β-gallium sesquioxide [C2/m], Vac<sub>Ga</sub>, on Ga bonded to 4 O at 1.84 Å on average, magnetization 2 μB per cell at charge -1 and 1 μB per cell at charge -2, not the lowest-energy form at charge -2
functional: HISS
remark: one charge is never the lowest (negative U); this method missed its lab check
(-/2-) defect level above the top of the valence band: 2.89 eV
(-/2-) defect level below the bottom of the conduction band: 2.50 eV

wurtzite GaN [P63mc], Ba on Ga's site, charge -1, no free-carrier scattering, 1e20 defects/cm³
functional: HSE06 (partly with r2SCAN force constants) + T-matrix and Boltzmann transport
remark: the same calculation in r2SCAN missed its lab check on dopants that give free carriers; from a small supercell, whose images affect the defect strongly
mean inverse phonon lifetime at 1 THz from the defect mass difference alone: 0.044 ns⁻¹
mean inverse phonon lifetime at 1.5 THz from the defect mass difference alone: 0.26 ns⁻¹
mean inverse phonon lifetime at 2 THz from the defect mass difference alone: 0.99 ns⁻¹
mean inverse phonon lifetime at 3 THz from the defect mass difference alone: 11 ns⁻¹
mean inverse phonon lifetime at 4 THz from the defect mass difference alone: 72 ns⁻¹
mean inverse phonon lifetime at 6 THz from the defect mass difference alone: 27 ns⁻¹